Calculated properties

Q: What does r²SCAN give for B at the coincidence-lattice interface between Cu(111) and Si-terminated 3C-SiC(111) (solute substitution for Cu at a distance of 1.1 Å from the interface plane, one solute per 0.72 nm², 13:9 surface-cell coincidence, 13.9° rotation, strain on SiC -1.4% and -1.4%) (remark: not checked against measurements; an idealized interface, with no sites tried inside the SiC)?
A: The segregation energy from an interstitial site in bulk Cu (negative if bound) is -0.43 eV.